With r2SCAN, we obtain for amorphous indium gallium zinc oxide (In:Ga:Zn = 1:1:2 in atomic ratio) with interstitial hydrogen (simulation cell of 162 atoms, sample ID 5) (remark: a learned potential made the glass; not checked against measurements) an E_mean over all O sites − E_min (lowest found), charge state +1 of 0.92 eV and a standard deviation of the energy over all O sites, charge +1 of 0.39 eV.
Calculations on the reaction SiH2I2* → SiHI2* + H* on Si-terminated hexagonal MoSi2(10-11) with RPBE//rev-vdW-DF2 (remark: the saddle is mainly another motion than the bond's breaking; further bonds break past the saddle) yield a transition-state energy relative to the gas-phase reactant of 0.55 eV.
Calculations on Hf-site Cr in free-standing 1T-HfS₂ single layer with HSE06 (remark: such sites, shapes and spins missed their lab check) yield a total spin moment, charge state -1 of 3 μ_B, a shortest Cr–S bond length, charge state -1 of 2.47 Å and a Bader (QTAIM) charge of the Cr atom, q = -1 of 1.44 e.
With HSE06 on r²SCAN+rVV10 geometries, we obtain for La-doped m-Hf₀.₅Zr₀.₅O₂ (P21/c), 6.25 cat% La, with 1.56% compensating O vacancies (coherent with the (111) plane of the polar phase at +3% biaxial strain, in its own most stable orientation, one SQS supercell (Hf₁₅Zr₁₅La₂O₆₃)) (remark: not checked against measurements) an offset of the highest occupied level from that of the polar Pca2_1 film, aligned at the anions of -0.07 eV and a conduction-band-minimum shift from the polar Pca21 film's value, anion-aligned of -0.04 eV.
With r²SCAN+rVV10, we obtain for HF adsorbed on bare Ir(111) (coverage 0.98 per nm², intact) a d_min(F_ads···Ir_surf), nonbonded of 2.73 Å and a maximum adsorption-induced F–H bond length change of 0.012 Å.
With ωB97M-V/SMD//B3LYP-D4, we obtain for the aqueous Sn(OH)₃-OSn(OH)₃ + OH⁻ reaction (Sn–O cleavage, SnO₂ cluster model) (extra explicit H2O: 6, etchant: 1 mol/L, reaction type: hydrolysis) (remark: this method missed its lab check; the change with temperature is unreliable; rough, as its top isn't a saddle; the metal has fewer neighbors than in many solids, so may react far more easily than its film; the metal may hold too few waters; ωB97M-V's barriers on metals are below measured ones; forms with a further bridge, which can be much lower, were left out) an overall free-energy barrier ΔG‡ (80 °C, largest climb from the reactants or any earlier minimum) of 36.1 kJ mol⁻¹ and a log10 of the pseudo-first-order Eyring rate constant per bond in s⁻¹ at 80 °C and 1 mol/L etchant of 7.5.
Calculations on substitutional Ru on the Mo site in 2H-molybdenum diselenide with G0W0@r²SCAN + r²SCAN+rVV10 relaxation energies (remark: less sure for a partly filled d or f shell; a charge may not be stable; not converged with the cell's size; not checked against measurements) yield a (+2/+1) charge transition level above the VBM of 0.05 eV.
Calculations on Zn migration by the interstitial mechanism in TaC in Fm-3m with PBEsol on r²SCAN geometries (remark: not checked against measurements) yield an activation energy for migration in three dimensions of 2.31 eV and a highest saddle-point energy along the Zn diffusion path relative to bulk Zn of 10.45 eV.
Calculations on one Fe atom on free-standing pristine monolayer 1H-WSe2 with r²SCAN+rVV10 (remark: this method missed its lab check; the saddle is unconfirmed) yield a transition-state energy relative to the isolated atom, for passage through the sheet of -0.48 eV and an energy relative to bulk Fe at the transition state for passing through of 4.40 eV.
With rev-vdW-DF2//r²SCAN+rVV10, we obtain for the removal of one surface atom as AlF3(g) on HF-treated amorphous Al₂O₃ (bare before treatment, 14.4 HF/nm² adsorbed) (1.11 nm² slab cell) (remark: not checked against measurements; a rebuilt layer, which a real surface needn't reach; an upper bound; one patch of a glass that a learned potential made; the slab may be too thin) a lowest removal energy found among the sites, with any ligands supplied by the surface of 2.77 eV.
Calculations on a substitutional H impurity in carbon (C) in Fd-3m (charge state +1, off-center H, free-carrier scattering neglected, defect concentration 1×10²⁰ cm⁻³) with HSE06 (partly with r²SCAN force constants) + T-matrix and Boltzmann transport (remark: the same calculation in r2SCAN missed its lab check on dopants that give free carriers; from a small supercell, whose images affect the defect strongly) yield a mean phonon-defect scattering rate at 4 THz (force-constant perturbation only) of 0.59 ns⁻¹, a mean phonon-defect scattering rate at 6 THz (force-constant perturbation only) of 3.9 ns⁻¹, a mean phonon-defect scattering rate at 8 THz (force-constant perturbation only) of 31 ns⁻¹, a mean phonon-defect scattering rate at 12 THz (force-constant perturbation only) of 110 ns⁻¹, a mean phonon-defect scattering rate at 16 THz (force-constant perturbation only) of 190 ns⁻¹ and a mean phonon-defect scattering rate at 24 THz (force-constant perturbation only) of 120 ns⁻¹.
With RPBE, we obtain for Ta on Co's site in B20 CoSi in P213 (remark: not checked against measurements) a relaxation volume of 13.9 Å^3, a local magnetic moment on the solute atom of 0.0 μ_B, a ΔM_tot (defective minus pristine cell) of 0.0 μ_B, a dE_f/dε for biaxial strain in the (001) plane, tension positive of -218 meV/% and a formation energy change per unit tensile strain under [100] uniaxial stress of -78 meV/%.
With RPBE//rev-vdW-DF2, we obtain for the reaction SiCl2* → SiCl* + Cl* on Si-terminated Mo3Si(110) (remark: not checked against measurements) a reaction energy at infinite separation of the adsorbed species of -0.03 eV.
Calculations on Zn solute at the Cu Σ5(310)[001] STGB (fcc) (substitutional (Cu replaced), solute loading 4.95 atoms per nm²) with r2SCAN yield a d_min(Zn-Cu) of 2.58 Å, a net atomic charge of the Zn solute from Bader analysis of 0.35 e and a solute-induced expansion normal to the boundary (relative to the clean boundary) of 0.10 Å.
With rev-vdW-DF2//r²SCAN+rVV10, we obtain for the reaction NH3(g) → N(surface) + 3/2 H2(g) on bare buckled-dimer Ge(100), p(2×2) cell, following nitrogen adsorption to 12.5 × 10¹⁴ cm⁻² (1.28 nm² slab cell) (remark: r2SCAN+rVV10 missed its lab check on metals; a rebuilt layer, which a real surface needn't reach) a coverage-averaged reaction energy, 0 → this coverage of 0.96 eV.
With r2SCAN, we obtain for diffusion of interstitial La in silicon (Si) (path: the lowest for long-range travel, charge +3) (remark: a change of spin could lower the barrier; this method missed its lab check) a diffusion barrier at -1.5% volume change under isotropic (hydrostatic) strain of 0.860 eV, a diffusion barrier at +1.5% volume change under isotropic (hydrostatic) strain of 0.857 eV, a migration energy at -2% biaxial strain in the (001) plane for the most favorable orientation of 0.795 eV, a migration energy at +2% biaxial strain in the (001) plane for the most favorable orientation of 0.744 eV, a diffusion barrier for the most favourable orientation under uniaxial [110] loading, strain -1% of 0.808 eV and a diffusion barrier for the most favourable orientation under uniaxial [110] loading, strain +1% of 0.763 eV.